Computed values

r²SCAN predicts that In5Ga2N5As2 in R3m (at 3 GPa) has a min. optical phonon freq. at Γ (imag. as negative) of 21.29 cm^-1.
HSEsol predicts that PdSi2 in I4/mcm has a min. optical phonon freq. at Γ (imag. as negative) of 82.54 cm^-1.
r²SCAN predicts that Ca2Fe2OS2F2 in I4/mmm has a min. optical phonon freq. at Γ (imag. as negative) of 18.74 cm^-1.
PET-OMat-S (machine-learned potential) gives LaAlTe2 in Pm (-3.6% uniaxial strain along [001], other dimensions held) a min. optical phonon freq. at Γ (imag. as negative) of 75.08 cm^-1.
GGA-PBEsol gives zinc-blende ZnS in F-43m (+1.6% biaxial strain in the (110) plane, other dimensions held) a min. optical phonon freq. at Γ (imag. as negative) of 260.7 cm^-1.
HSE gives LiAgGa2Te4 in I-4 a min. optical phonon freq. at Γ (imag. as negative) of 40.70 cm^-1.
MACE-MPA-0 (machine-learned potential) gives Ga4As3Bi in P-43m a min. optical phonon freq. at Γ (imag. as negative) of 61.77 cm^-1.
PET-OMat-S (machine-learned potential) gives MnPt5 in Cmmm (+2% biaxial strain in the (010) plane) a min. optical phonon freq. at Γ (imag. as negative) of 90.66 cm^-1.
rVV10 predicts that C5P4 in R3c has a min. optical phonon freq. at Γ (imag. as negative) of 33.78 cm^-1.
HSE predicts that Sn2Si2CGe3 in Amm2 has a min. optical phonon freq. at Γ (imag. as negative) of 49.35 cm^-1.
GGA-PBEsol predicts that VFe3 in Pm-3m (remark: doubtful) has a min. optical phonon freq. at Γ (imag. as negative) of 217.8 cm^-1.
PET-OMat-S (machine-learned potential) predicts that MnHfF6 in R-3 has a min. optical phonon freq. at Γ (imag. as negative) of -29.25 cm^-1.
GGA-PBEsol predicts that Ca3S2Se in P-3m1 (-1.2% biaxial strain in the (10-10) plane) has a min. optical phonon freq. at Γ (imag. as negative) of 114.2 cm^-1, a mean κ_lat (T = 300 K) of 11.06 W m⁻¹ K⁻¹, a lattice contribution to the thermal conductivity normal to the c axis at 300 K of 11.58 W m⁻¹ K⁻¹, a c-axis lattice thermal conductivity at 300 K of 10.00 W m⁻¹ K⁻¹ and an average κL at 300 K (isotopically pure) of 11.67 W m⁻¹ K⁻¹.
SevenNet-l3i5 (machine-learned potential) gives Ta2Si3C5 in P3m1 a min. optical phonon freq. at Γ (imag. as negative) of 50.75 cm^-1.
r²SCAN+D3(BJ) gives O1-nickel(IV) oxide in P-3m1 (+3.6% shear strain between [1-100] and [0001]) a min. optical phonon freq. at Γ (imag. as negative) of 531.4 cm^-1.
r²SCAN predicts that MgZn5S6 in Pmm2 has a min. optical phonon freq. at Γ (imag. as negative) of 56.38 cm^-1, a mean κ_lat (T = 300 K) of 19.16 W m⁻¹ K⁻¹ and an average κL at 300 K (isotopically pure) of 20.00 W m⁻¹ K⁻¹.
r²SCAN predicts that Y6BiO12 in R-3 (-3% biaxial strain in the (11-20) plane) has a min. optical phonon freq. at Γ (imag. as negative) of 118.7 cm^-1.
r²SCAN+D3(BJ) predicts that 1T-HfS2 in P-3m1 (+2.4% uniaxial strain along [1-100]) has a min. optical phonon freq. at Γ (imag. as negative) of 151.1 cm^-1, a mean κ_lat (T = 300 K) of 12.86 W m⁻¹ K⁻¹, a lattice contribution to the thermal conductivity normal to the c axis at 300 K of 17.74 W m⁻¹ K⁻¹, a c-axis lattice thermal conductivity at 300 K of 3.088 W m⁻¹ K⁻¹ and an average κL at 300 K (isotopically pure) of 12.94 W m⁻¹ K⁻¹.
PET-OMat-S (machine-learned potential) gives InGa2Sb3 in C2221 a min. optical phonon freq. at Γ (imag. as negative) of 39.34 cm^-1, a mean κ_lat (T = 300 K) of 9.184 W m⁻¹ K⁻¹ and an average κL at 300 K (isotopically pure) of 9.242 W m⁻¹ K⁻¹.
HSE gives ordered Ga0.75Al0.25N in R3m (+0.8% uniaxial strain along [11-20]) a min. optical phonon freq. at Γ (imag. as negative) of 107.9 cm^-1.
optB88-vdW gives Li3LaSb2 in P-3m1 a min. optical phonon freq. at Γ (imag. as negative) of 87.95 cm^-1.
GGA-PBEsol gives NbMnIrNi in Pmmm a min. optical phonon freq. at Γ (imag. as negative) of 158.3 cm^-1.
GGA-PBEsol gives AgPt5 in C2/m a min. optical phonon freq. at Γ (imag. as negative) of 81.02 cm^-1.
r²SCAN predicts that MgCd2HgS4 in Pm (+1.2% uniaxial strain along [001]) has a min. optical phonon freq. at Γ (imag. as negative) of 28.42 cm^-1, an average high-frequency dielectric constant of 5.471 and a direction-averaged n(0) of 2.339.